Calculated properties

SrFe<sub>2</sub>O<sub>4</sub>·H<sub>2</sub>O (Cm)
functional: r2SCAN+rVV10
mass per unit volume: 4.44 g/cm3
cohesive energy per atom: 4.89 eV per atom

cubic hafnium(IV) nitride (I-43d)
functional: r²SCAN
mass per unit volume: 13.02 g/cm3
formation energy with respect to competing phases: 85 meV/atom
cohesive energy per atom: 7.25 eV per atom
measured: density = 13.06 g/cm³ (cubic (c-Hf3N4))

RbCdBr3 (P4/mbm)
functional: HSE06
calculated VBM–CBM gap: 2.51 eV

LiCu<sub>3</sub>Cl<sub>4</sub> (C2)
functional: HSE06
calculated VBM–CBM gap: 3.42 eV

CdGa<sub>2</sub>SiAs<sub>4</sub> (I-42m)
functional: HSE06
calculated direct gap E<sub>g</sub>^dir: 1.26 eV

Hf<sub>4</sub>HgF<sub>2</sub> (P-3m1)
functional: r2SCAN+rVV10
magnetization M: 0.00 μB/atom

Mg<sub>2</sub>WN<sub>3</sub> (C2/c)
functional: r²SCAN
volume per atom: 11.8 A^3/atom

antifluorite potassium telluride
functional: r²SCAN
magnetization M: 0.00 μB/atom

ScCoGa<sub>5</sub> (P4/mmm)
functional: PBE
calculated VBM–CBM gap: 0.00 eV

In2IBr (Amm2)
functional: r2SCAN+rVV10
magnetization M: 0.00 μB/atom

LiMnPtSn (F-43m)
functional: r²SCAN
largest local moment: 4.09 Bohr magnetons
J<sub>s</sub>: 0.75 T
absolute DOS spin polarization at E<sub>F</sub>: 19 %
ferromagnetic stabilization energy relative to the lowest competing magnetic order: 43 meV per magnetic atom

Sc<sub>2</sub>FeSi<sub>2</sub> (Immm)
functional: r²SCAN
compression modulus: 111 GPa

Sc<sub>3</sub>PtAu<sub>2</sub>In<sub>3</sub> (P-62m), non-spin-polarized
functional: r²SCAN
E<sub>f</sub>: -0.85 eV per atom

Zr2Se (P63/mmc), no spin
functional: PBE
E<sub>f</sub>: -0.82 eV per atom

HgO (mercuric oxide) (P3<sub>1</sub>12)
functional: r2SCAN+D4
E<sub>f</sub>: -0.40 eV per atom
measured: HgO (red, Pnma): formation enthalpy = -90.8 kJ/mol (298.15 K)

monoclinic thallium gallium diselenide
functional: HSE06
Heyd–Scuseria–Ernzerhof (HSE06) energy gap E<sub>g</sub>: 1.99 eV
measured: band gap = 1.93 eV

MnFePt2 (Pmmm), double counting: fixed, kelvin: 600
functional: PBEsol+DMFT at 600 K with a fixed double counting, paramagnetic
charge gap of the paramagnetic DMFT solution: 0.0 eV
largest screened local moment along one axis from paramagnetic DMFT: 3.8 Bohr magnetons
largest equal-time local moment along one axis in DMFT: 3.96 Bohr magnetons

IrZnAl<sub>2</sub> (P4<sub>2</sub>/mnm)
functional: r²SCAN
calculated VBM–CBM gap: 0.00 eV

LaAuAl<sub>3</sub> (I4mm)
functional: r²SCAN
mass per unit volume: 6.64 g/cm3
cohesive energy per atom: 4.35 eV per atom
total density of states (TDOS) at E<sub>F</sub>: 0.24 per eV per atom

AgMn<sub>2</sub>FeSe<sub>4</sub> (Pmn2<sub>1</sub>)
functional: HSE06
calculated VBM–CBM gap: 1.53 eV

Co2ZrGe (Fm-3m), double counting: fixed, kelvin: 600
functional: PBEsol+DMFT at 600 K with a fixed double counting, paramagnetic
charge gap of the paramagnetic DMFT solution: 0.0 eV
mass renormalisation factor within DMFT: 2.1
Sommerfeld constant per formula unit calculated within DMFT: 28.3 mJ/(mol K²)
largest screened local moment along one axis from paramagnetic DMFT: 0.6 Bohr magnetons
largest equal-time local moment along one axis in DMFT: 1.45 Bohr magnetons

PBr<sub>4</sub>Cl (P-43m)
functional: r2SCAN+rVV10
volume per atom: 33.7 A^3/atom

BiRhSe (P213)
functional: r2SCAN+rVV10
shear modulus: 64 GPa
modulus of elasticity in tension: 163 GPa

defect chalcopyrite zinc thiogallate
functional: r2SCAN+rVV10
volume per atom: 20.6 A^3/atom